With DFT-r2SCAN, we obtain for KMn3CuP3 [P4/nmm] a volume of 18.6 A^3/atom.

Calculations on monoclinic Ga3Fe6Co3O16 [Pm] with r²SCAN+U yield a volume of 10.5 A^3/atom.

Calculations on monoclinic FeCoCsO4 [C2] with r²SCAN+U yield a volume of 18.2 A^3/atom.

Calculations on cubic copper germanide (Cu3Ge) [Fm-3m] with DFT-r2SCAN yield a volume of 12.4 A^3/atom.